Task: estimate the r2SCAN meta-GGA result for Lu3Pd (space group Pnma, no. 62).
Answer: ΔHf -0.48 eV per atom

Task: estimate the r2SCAN meta-GGA result for LaScCu4 (space group P6/mmm).
Answer: ΔHf -0.21 eV per atom

Task: estimate the r²SCAN+rVV10 result for Cs2HfI6 (space group P-3m1).
Answer: ΔHf -1.44 eV per atom

Task: estimate the vdW-DF3-opt2 result for zirconium nitride fluoride (ZrNF) (space group R-3m, no. 166).
Answer: ΔHf -2.70 eV per atom

Task: estimate the r²SCAN+rVV10 result for Tl2YCuCl6 (space group R3, no. 146).
Answer: ΔHf -1.68 eV per atom

Task: estimate the vdW-DF-cx result for NaTi2S4 (space group R3m).
Answer: ΔHf -1.42 eV per atom

Q: What does r2SCAN meta-GGA give for Ni3OsP2 (space group P-4m2, no. 115)?
A: The ΔHf is -0.45 eV per atom.

Task: estimate the r2SCAN meta-GGA result for LiLu2CCl2 (space group P-3m1, no. 164).
Answer: ΔHf -1.55 eV per atom

Q: What does DFT (PBE) give for BaTh2RhIr2 (space group Cmcm, no. 63)?
A: The ΔHf is -0.73 eV per atom.

Task: estimate the r²SCAN+rVV10 result for Pb2GeSiO6 (space group P-31c, no. 163).
Answer: ΔHf -1.99 eV per atom

Q: What does r2SCAN meta-GGA give for AcPd2Si2 (space group I4/mmm)?
A: The ΔHf is -0.88 eV per atom.

Task: estimate the HSE06 hybrid DFT result for rutile titanium dioxide (space group P42/mnm, no. 136).
Answer: ΔHf -3.18 eV per atom
When it is measured, the formation enthalpy is -945 kJ/mol, or -3.26 eV/atom (rutile, 298 K).

Task: estimate the r²SCAN+D4 result for TaCu3Po2Te2 (space group Cmm2).
Answer: ΔHf -0.17 eV per atom

Task: estimate the r2SCAN meta-GGA result for Hf3Ta (space group Fm-3m, no. 225).
Answer: ΔHf 0.20 eV per atom

Q: What does r²SCAN+rVV10 give for RbLaSe2 (space group R-3m)?
A: The ΔHf is -2.09 eV per atom.

Task: estimate the r2SCAN meta-GGA result for Pt7ThO16 (space group P-1, no. 2).
Answer: ΔHf -0.97 eV per atom

Task: estimate the r²SCAN+rVV10 result for Eu2NiRhI (space group P-6m2).
Answer: ΔHf -0.85 eV per atom

Task: estimate the r2SCAN meta-GGA result for Na8O3(O2) (space group P4/mmm, no. 123).
Answer: ΔHf -1.23 eV per atom

Q: What does r²SCAN+rVV10 give for ε-titanium hydride (space group I4/mmm, no. 139)?
A: The ΔHf is -0.57 eV per atom.
Measurements on it find a formation enthalpy of -0.4985 eV/atom (298.15 K).

Q: What does r²SCAN+U give for Ca3CoScO6 (space group R-3c, no. 167)?
A: The ΔHf is -3.00 eV per atom.

Q: What does r²SCAN+rVV10 give for Pt3B (space group Cmcm, no. 63) (without spin polarization)?
A: The ΔHf is -0.20 eV per atom.

Task: estimate the r2SCAN meta-GGA result for LiCuTa2S4 (space group R-3m, no. 166).
Answer: ΔHf -1.16 eV per atom

Task: estimate the r2SCAN meta-GGA result for rock-salt titanium carbide (space group Fm-3m, no. 225).
Answer: ΔHf -0.98 eV per atom
In the lab, TiC (Fm-3m) shows a formation enthalpy of -184.5 kJ/mol (298.15 K).

Task: estimate the r2SCAN meta-GGA result for K2PtH4 (space group P42/mnm, no. 136).
Answer: ΔHf -0.49 eV per atom